DFT results

TlH3F4 in R-3c, no. 167 / DFT (r2SCAN) / formation energy -1.77 eV/atom
Al2InNi9 in P4/mmm, no. 123 / DFT (r2SCAN) / volume 11.5 Å³/atom
AuPd15Mn4 in P4/mmm, no. 123 / DFT (r2SCAN) / nearest neighbours (Mn–Pd) 2.74 Å / nearest neighbours (Pd–Pd) 2.75 Å / nearest neighbours (Pd–Au) 2.77 Å
Cr2HoSi2 in I4/mmm, no. 139 / DFT (r2SCAN) / largest spin moment within a sphere without 4f moments 2.83 μB
PbCo2SbO6 in R3 / r²SCAN+U / hole mass (in the ab plane) 12 m_e / hole mass (along c) 14 m_e
GaNi6La12 in Im-3, no. 204 / DFT (r2SCAN) / field gradient Vzz (La) -5.98 ×10²¹ V/m² / field gradient's asymmetry (La) 0.60 / quadrupole coupling size (La) 29.8 MHz / highest NQR line (La) 6.14 MHz / field gradient Vzz (Ni) 6.83 ×10²¹ V/m² / field gradient's asymmetry (Ni) 0.50
Au4Ag3Pd4 in Immm, no. 71 / DFT (r2SCAN) / interband ε2 (3 eV) 10 / interband ε2 (5 eV) 4.9
InAu6Hf2 in C2/m, no. 12 / DFT (r2SCAN) / reflectance (450 nm) 50 % / reflectance (550 nm) 52 % / reflectance (633 nm) 55 % / reflectance (650 nm) 56 %
CaB2C6 in Fmm2 / r²SCAN shifted to the HSE06 gap / refractive index at long wavelengths 3.05 / electronic permittivity 9.31 / refractive index at 589 nm 3.14 / birefringence at long wavelengths 1.532 / birefringence at 589 nm 1.914 / onset of direct absorption at 1 per μm 1.02 eV
USr2Li3Se6 in C2/m, no. 12 / r²SCAN+rVV10 shifted to the HSE06 gap / refractive index at long wavelengths 2.39 / electronic permittivity 5.72 / refractive index at 589 nm 2.65 / birefringence at long wavelengths 0.007 / birefringence at 589 nm 0.042 / onset of direct absorption at 1 per μm 2.46 eV
LiAg2AsSe4 in I-4 / r²SCAN+rVV10 / electron density of states mass 0.37 m_e / effective density of conduction states at 300 K 5.6e+18 per cm³ / distance to the next conduction band 1.41 eV / hole mass 0.92 m_e / hole density of states mass 1.4 m_e / effective density of valence states at 300 K 4e+19 per cm³
BaCu2Sb2 in P4/nmm / DFT (r2SCAN) / states at Fermi level with spin-orbit coupling 0.32 per eV per atom
PuNaRb2Br5 in Cmc2_1, no. 36 / r²SCAN+U / magnetic moment 0.67 μB/atom
Co15O28 in P-1, no. 2 / r²SCAN+U shifted to the HSE06 gap / refractive index at long wavelengths 2.79 / electronic permittivity 7.77 / refractive index at 589 nm 3.41 / birefringence at long wavelengths 0.704 / birefringence at 589 nm 1.289 / onset of direct absorption at 1 per μm 2.08 eV
AgLaSi2 in P2_1/m, no. 11 / DFT (r2SCAN) / formation energy -0.50 eV/atom
Pt6Ni2LaCaB2 in Cmmm, no. 65 / DFT (r2SCAN) / sizes of spin moments (with spin-orbit coupling, Ni) 0.64 μB